Computed values

## Na4 Nb3 O12 Ta1 (space group Im-3m, no. 229)
LDA results
calculated density: 5.137 g/cm^3
average distance from each atom to its closest neighbor: 2.120 Å
length of lattice vector a: 7.834 Å
average distance between Ta and its 6 nearest neighbours: 1.960 Å
average distance between Nb and its 6 nearest neighbours: 1.958 Å

## Ni1 Ru3 Si8 (space group Pm-3m, no. 221)
PBEsol results
calculated density: 5.670 g/cm^3
average distance from each atom to its closest neighbor: 2.341 Å
length of lattice vector a: 5.559 Å
average distance between Ni and its 8 nearest neighbours: 2.307 Å
average distance between Ru and its 8 nearest neighbours: 2.442 Å

## Al3 Ga1 N6 Sc2 (space group Cm, no. 8)
PBEsol results
calculated density: 3.793 g/cm^3
average distance from each atom to its closest neighbor: 1.931 Å
length of lattice vector a: 5.556 Å
unit cell dimension b: 9.627 Å
c: 5.631 Å
interaxial angle β in the conventional cell: 109.3 degrees

## InGa3Sb4 (space group P-43m)
LDA results
calculated density: 5.754 g/cm^3
average distance from each atom to its closest neighbor: 2.655 Å
length of lattice vector a: 6.163 Å
average distance between In and its 4 nearest neighbours: 2.757 Å
average distance between Ga and its 4 nearest neighbours: 2.640 Å

## Al1 In3 N4 (space group Cm, no. 8)
r²SCAN results
calculated density: 6.268 g/cm^3
average distance from each atom to its closest neighbor: 2.006 Å
length of lattice vector a: 11.10 Å
unit cell dimension b: 6.866 Å
c: 8.117 Å
interaxial angle β in the conventional cell: 132.9 degrees

## Al1 Ga1 Hf4 (space group I422, no. 97)
PBE results
calculated density: 11.17 g/cm^3
average distance from each atom to its closest neighbor: 2.801 Å
average distance between Ga and its 10 nearest neighbours: 2.834 Å
average distance between Al and its 10 nearest neighbours: 2.834 Å

## Ge2C3Si3 (space group P3m1)
PBE results
calculated density: 3.900 g/cm^3
average distance from each atom to its closest neighbor: 1.911 Å
length of lattice vector a: 3.105 Å
c: 13.54 Å
average distance between Ge and its 4 nearest neighbours: 2.459 Å
average distance between C and its 4 nearest neighbours: 1.920 Å

## Nb2 O8 Sn1 V1 (space group Imm2, no. 44)
r²SCAN results
calculated density: 5.736 g/cm^3
average distance from each atom to its closest neighbor: 1.991 Å
length of lattice vector a: 6.703 Å
unit cell dimension b: 6.710 Å
c: 6.224 Å
average distance between Sn and its 6 nearest neighbours: 2.072 Å

## C6 Ge1 Pb1 Si6 Sn2 (space group Pm, no. 6)
r²SCAN results
calculated density: 5.261 g/cm^3
average distance from each atom to its closest neighbor: 1.978 Å
length of lattice vector a: 5.966 Å
unit cell dimension b: 3.212 Å
c: 12.50 Å
interaxial angle β in the conventional cell: 93.05 degrees

## Cu3 S3 Se1 Ta1 (space group R3m, no. 160)
r²SCAN results
calculated density: 5.349 g/cm^3
average distance from each atom to its closest neighbor: 2.333 Å
length of lattice vector a: 7.900 Å
c: 9.421 Å
average distance between S and its 4 nearest neighbours: 2.336 Å
average distance between Se and its 4 nearest neighbours: 2.475 Å

## Ge4 Pd1 Pt7 Si4 (space group Cm, no. 8)
LDA results
calculated density: 12.80 g/cm^3
average distance from each atom to its closest neighbor: 2.425 Å
length of lattice vector a: 11.95 Å
unit cell dimension b: 7.236 Å
c: 5.628 Å
interaxial angle β in the conventional cell: 90.32 degrees

## Ge7 Sn3 (space group Imm2, no. 44)
PBEsol results
calculated density: 5.491 g/cm^3
average distance from each atom to its closest neighbor: 2.519 Å
length of lattice vector a: 4.200 Å
unit cell dimension b: 20.95 Å
c: 5.943 Å
average distance between Sn and its 4 nearest neighbours: 2.679 Å

## Al4 Ga2 In1 O12 Y1 (space group R3, no. 146)
PBE results
calculated density: 5.138 g/cm^3
average distance from each atom to its closest neighbor: 1.950 Å
length of lattice vector a: 5.134 Å
c: 27.32 Å
average distance between Y and its 6 nearest neighbours: 2.221 Å
average distance between In and its 6 nearest neighbours: 2.141 Å

## Al1 In1 N5 Sc3 (space group Cm, no. 8)
PBEsol results
calculated density: 5.281 g/cm^3
average distance from each atom to its closest neighbor: 2.156 Å
length of lattice vector a: 10.31 Å
unit cell dimension b: 3.147 Å
c: 7.700 Å
interaxial angle β in the conventional cell: 119.2 degrees

## InGaAl2O6 (space group Cm)
PBEsol results
calculated density: 5.166 g/cm^3
average distance from each atom to its closest neighbor: 1.861 Å
length of lattice vector a: 12.26 Å
unit cell dimension b: 3.047 Å
c: 5.910 Å
interaxial angle β in the conventional cell: 103.0 degrees

## Nb1 O5 V1 (space group Pmc21, no. 26)
PBE results
calculated density: 3.300 g/cm^3
average distance from each atom to its closest neighbor: 1.784 Å
length of lattice vector a: 3.443 Å
unit cell dimension b: 5.491 Å
c: 11.92 Å
average distance between Nb and its 5 nearest neighbours: 1.951 Å